First-principles data

The reaction MoCl5 → MoCl4* + Cl* at a full inhibitor layer of bis(dimethylamino)dimethylsilane (bound by SiMe2(NMe2)2 + H* → SiC4H12N* + C2H7N; 1.7 per nm²), less one molecule per cell, on amorphous HfO2 surface with an OH density of 6.7 nm⁻² (1.19 nm² supercell) was studied in HSE06-D3(BJ)//r2SCAN+rVV10 (remark: not checked against measurements; in the adsorbed product the ligand only bridges to the surface; one patch of a glass that a learned potential made), where its reaction energy to the adsorbed products, relative to the separated reactants equals -2.39 eV.
Within rev-vdW-DF2//r2SCAN+rVV10, the reaction C7H18NSi* + H2 → SiMe3(NEt2) + H* at a full inhibitor layer of (diethylamino)trimethylsilane (bound by SiMe3(NEt2) → SiC7H18N* + ½ H2; 1.9 per nm²) on bare Ru(0001) (1.57 nm² cell) (remark: r2SCAN+rVV10 missed its lab check on layers' densities and losses; other bonds change too) is found to have a ΔE_rxn (separated reactants → separated products) of 0.41 eV and a ΔE_des (gaseous product) of 0.76 eV.
Within r2SCAN+rVV10, the reaction Al(iBu)3 → AlC8H18* + C4H8* + H* (in which further bonds part too; Al(iBu)3 = triisobutylaluminium) on clean copper (111) surface (1.48 nm² supercell) (remark: not checked against measurements; other bonds change too) is found to have a ΔE_r for forming the adsorbed products from the non-interacting reactants, with the surface annealed of -2.01 eV.
Within optB88-vdW//r2SCAN+rVV10, the reaction RuO4 → RuO3* + O* at a full inhibitor layer of diethyl sulfide (bound by Et2S → C2H5S* + C2H5*; 2.2 per nm²) on clean TiN(100) (1.78 nm² supercell) (remark: not checked against measurements; other bonds change too) is found to have a reaction energy to the adsorbed products, relative to the separated reactants of -5.54 eV.
The reaction N-H* + HfCp(NMe2)3 → N-Hf(C5H5)(NMe2)2* + HNMe2 (HfCp(NMe2)3 = (cyclopentadienyl)tris(dimethylamido)hafnium) on α-cristobalite SiO2(101) with 4.9 NH2 per nm² (1.63 nm² cell) was studied in ωB97M-V//r2SCAN+rVV10 (remark: not checked against measurements; the slab has a lower form; the surface is metastable, as it has a lower form), where its reaction energy to the adsorbed products, relative to the separated reactants equals -1.07 eV, its ΔE_rxn (separated reactants → separated products) equals -0.73 eV, its E(separated products) − E(separated reactants), with the surface annealed equals -0.84 eV and its ΔE_des (gaseous product) equals 0.34 eV.
The reaction Ru(EtCp)2 → C14H17Ru* + H* (by C-H scission; Ru(EtCp)2 = bis(ethylcyclopentadienyl)ruthenium) at a full inhibitor layer of butanethiol (bound by BuSH + OH* → C4H9S* + H2O; 4.1 per nm²) on amorphous MoO3 with 4.1 OH/nm² (model of the native oxide on Mo) (1.46 nm² supercell) was studied in optB88-vdW//r2SCAN+rVV10 (remark: not checked against measurements; a surface atom is drawn up, over an unknown barrier; one patch of a glass that a learned potential made), where its reaction energy to the adsorbed products, relative to the separated reactants equals 0.58 eV.
Within ωB97M-V//r2SCAN+rVV10, the reaction Ge-H* + Si3H8 → Ge-SiH3* + SiH3(SiH3) on H-terminated Si0.5Ge0.5(100)-(2×1) (one H per dimer atom) (1.22 nm² supercell) (remark: not checked against measurements; one random arrangement of the alloy) is found to have a reaction energy to the adsorbed products, relative to the separated reactants of -0.74 eV, a ΔE_rxn (separated reactants → separated products) of -0.41 eV and a ΔE_des (gaseous product) of 0.33 eV.
The reaction MoCl5 → MoCl4* + Cl* at a full inhibitor layer of octylphosphonic acid (bound by OctPO3H2 → PC8H18O3* + ½ H2; 5.4 per nm²), less one molecule per cell, on bare W(110) (1.48 nm² cell) was studied in r2SCAN+rVV10 (remark: not checked against measurements; includes a rearrangement of the surface; other bonds change too; the inhibitors move aside, over an unknown barrier; the reference layer relaxed to a lower form), where its reaction energy to the adsorbed products, relative to the separated reactants equals -3.13 eV.